First-principles data

We ran TM on BiPO₄ (bismuth phosphate) (Cmcm) (remark: doubtful: it includes the strain energy of another functional's geometry) and found that its formation energy from the elements is -2.03 eV per atom. When BiPO4 (monoclinic, P21/c) is measured, the formation enthalpy is -1173 kJ/mol.
We ran r²SCAN on Pd₈Au₂Te (C2/m) and found that its formation energy from the elements is -0.15 eV per atom.
We ran r2SCAN+SOC on RbTlI₂ (R-3m) (remark: doubtful: it includes the strain energy of another functional's geometry) and found that its formation energy from the elements is -1.31 eV per atom.
We ran PBEsol on AuCuS₄ (P2/c) and found that its formation energy from the elements is -0.11 eV per atom.
We ran PET-OMat-S (machine-learned potential) on TbIr₂B₂ (Fddd) and found that its formation energy from the elements is -0.75 eV per atom.
We ran PBEsol on Ga2PSb (P3m1) and found that its formation energy from the elements is -0.18 eV per atom.
When In₂SbAsS₆Se₂ (P1) is calculated with PET-OMAD-S (machine-learned potential), the formation energy from the elements is -0.19 eV per atom.
When Co4Pt5Cu (P4/mmm) is calculated with r²SCAN, the formation energy from the elements is -0.16 eV per atom.